Computed values

[DFT-r2SCAN] MgCdZnSe3 (P3m1, #156): minimum optical phonon frequency ω_min at the Γ point (imaginary modes negative) = 39.49 cm⁻¹
[PET-OMat-S (machine-learned potential)] InCl (P63/mmc): minimum optical phonon frequency ω_min at the Γ point (imaginary modes negative) = -54.94 cm⁻¹
[AM05] Hf2NbBi (P4/mmm, #123): minimum optical phonon frequency ω_min at the Γ point (imaginary modes negative) = 94.17 cm⁻¹
[DFT-HSE06] Sc3GeTe2 (Immm, #71), lattice fixed to that of Sc3SiTe2: minimum optical phonon frequency ω_min at the Γ point (imaginary modes negative) = 73.05 cm⁻¹
[MACE-MPA-0 (machine-learned potential)] In4BiSb3 (I4mm, #107): minimum optical phonon frequency ω_min at the Γ point (imaginary modes negative) = 32.27 cm⁻¹
[DFT-HSE06] MnTaGaC (P-3m1) (remark: doubtful): minimum optical phonon frequency ω_min at the Γ point (imaginary modes negative) = 73.59 cm⁻¹
[MEAM (force field)] MoPt2 (Immm, #71): minimum optical phonon frequency ω_min at the Γ point (imaginary modes negative) = 84.15 cm⁻¹
[DFT-PBEsol] HgCdSe2 (Cm): minimum optical phonon frequency ω_min at the Γ point (imaginary modes negative) = 21.88 cm⁻¹
[DFT-r2SCAN] AgCuCdSnSeS3 (P1, #1), (010) in-plane biaxial strain of +3%: minimum optical phonon frequency ω_min at the Γ point (imaginary modes negative) = 44.74 cm⁻¹
[DFT-HSE06] SrLa2S2H4 (I4/mmm), on the lattice of SrAc2S2H4: minimum optical phonon frequency ω_min at the Γ point (imaginary modes negative) = 68.32 cm⁻¹
[MACE-MPA-0 (machine-learned potential)] Rb4AuHCl2 (P2/m), on the lattice of Cs4AuHCl2: minimum optical phonon frequency ω_min at the Γ point (imaginary modes negative) = 29.41 cm⁻¹
[DFT-PBEsol] NaLiZnSe2 (P3m1): minimum optical phonon frequency ω_min at the Γ point (imaginary modes negative) = 76.09 cm⁻¹